With r2SCAN+rVV10, we obtain for RbKB24N24(N3)2 (space group P1) an enthalpy of formation of -1.2 eV/atom.
With DFT (r2SCAN), we obtain for Al7Co9 (space group Pm-3m, cubic) a bulk modulus B0 of 180 GPa.
Calculations on the (101) face of SnCoHo (space group Pnma, orthorhombic) with DFT (r2SCAN) yield a workfunction of 3.4 eV.
Calculations on Ba2WO6 (space group P2_1/c, monoclinic) with r2SCAN+rVV10 yield an enthalpy of formation of -2.6 eV/atom.
Calculations on Cu4Ga4Si7P12Se4 (space group P1) with hybrid DFT (HSE06) yield an enthalpy of formation of -0.4 eV/atom.
With DFT (r2SCAN), we obtain for the (100) surface of Bi4WO8Te (space group Ima2) a VBM depth below vacuum of 5.4 eV.
With DFT (r2SCAN), we obtain for LaCd2ZnP3 (space group Cmcm) (temperature: 300) a lattice thermal conductivity κL in the c direction at 300 K from the phonon BTE with the r2SCAN functional of 1.19 W/(m K).
With r2SCAN+rVV10, we obtain for Ga3AlSb4 (space group P-43m) a density of 5.24 g cm⁻³, a formation energy with respect to competing phases of 2 meV per atom and an E_coh of 3.21 eV/atom.
Calculations on α-MoZnO4 with DFT (r2SCAN) yield a density of 4.34 g cm⁻³, a formation energy with respect to competing phases of -24 meV per atom and an E_coh of 5.06 eV/atom. Measurements on it find a density of 4.34 g/cm³.
With DFT (PBEsol), we obtain for the (310) surface of Ta13Nb2 (space group P42/mnm) a surface energy of 2.8 J/m^2.
With r2SCAN+U with independent particles and r2SCAN+U's gap, where absorption reaches 1 per μm, we obtain for VTiO3 (space group R32, rhombohedral) (remark: by direct transitions alone, 0.20 eV above the indirect gap) an E(α = 1 μm⁻¹) of 0.98 eV.
With DFT (r2SCAN), we obtain for Li3Mn4Co5Sb4 (space group P-43m) a V/N of 14 Å^3/atom.
With r2SCAN+rVV10, we obtain for CaMgSn2S4 (space group R-3m) (remark: without LO-TO splitting) a maximum zone-center phonon frequency (no LO-TO splitting) of 324 cm-1.
Calculations on niningerite (MgS) with ensemble Monte Carlo (on r2SCAN's valleys corrected by HSE06) yield an electron peak velocity v_peak of 1.79 10⁷ cm/s, an electric field to reach 90% of the maximum electron drift velocity of 230 kV/cm, a MC-simulated electron mobility μn along the applied field of 140 cm²/(V s), an electron ⟨E⟩ at 100 kV/cm of 0.054 eV, a mean electron velocity over the first 50 nm of travel (E = 100 kV/cm) of 0.85 10⁷ cm/s and an electron vd (100 kV/cm) of 0.89 10⁷ cm/s.
Calculations on BeNa2F4 (space group Fddd, orthorhombic) (element: Na) with a learned potential, harmonic, on a structure that the potential relaxed and DFT didn't yield a lowest zone-center optical phonon frequency (MLIP, imaginary shown as negative) of 86 cm-1, a ML-potential frequency of the top Gamma-point phonon excluding the LO shift of 870 cm-1, a lowest phonon frequency at cell-doubling wavevectors from a machine-learning potential (negative if imaginary) of 52 cm-1, a wavenumber of the largest imaginary mode from a machine-learned force field (written as negative, 0 if absent) of 0 cm-1, a MLIP maximum phonon frequency of 937 cm-1 and a MLIP-predicted mean phonon wavenumber of 332 cm-1.
Calculations on RhAc3O7 (space group Cmcm, orthorhombic) with hybrid DFT (HSE06) yield a calculated smallest direct gap of 1.29 eV and a calculated Eg^SOC of 1.11 eV.
With HSEsol, we obtain for AlCdSiAs3 (space group C222_1, orthorhombic) a V/N of 23 Å^3/atom.
Calculations on GeTe (space group Pnma, orthorhombic) with hybrid DFT (HSE06) yield a calculated Eg of 0.6 eV. As measured, GeTe (amorphous) has an optical gap of 0.52 eV (298 K, photon energy where absorption coefficient is 100 cm-1).
Calculations on α-IrV with DFT (r2SCAN) yield a density of 14.85 g cm⁻³, a formation energy with respect to competing phases of -47 meV per atom, an E_coh of 6.50 eV/atom and a density of states at the Fermi energy of 0.38 per eV per atom.
With r2SCAN+U, we obtain for K4Cu3O5B (space group Pnma, orthorhombic) an enthalpy of formation of -1.5 eV/atom.
Calculations on SnHgCuAgTe4 (space group I-4, tetragonal) with r2SCAN's bands fitted to HSE06's (with spin-orbit coupling) yield an Eg used (HSE06+SOC, < 0 for band overlap) of 0.10 eV.
Calculations on VLiN2 (space group I-42d, tetragonal) with Meep, on r2SCAN with the gap of HSE06 yield a WGP ER (λ = 248 nm) of 29.7 dB and a WGP transmission T (λ = 248 nm) of 45 %.
Calculations on GaSCl (space group Pbca, orthorhombic) with hybrid DFT (HSE06) yield a calculated Eg of 4.7 eV.
Calculations on ScAgGeSe3 (space group R3m, rhombohedral) with r2SCAN with the gap of HSE06, with independent particles yield a n_max at 1550 nm of 3.07.